## TlCoSbCl₆ (P312)
r²SCAN+U+rVV10 shifted to the HSE06 gap results
refractive index at 589 nm (across c): 2.07
refractive index at 589 nm (along c): 2.03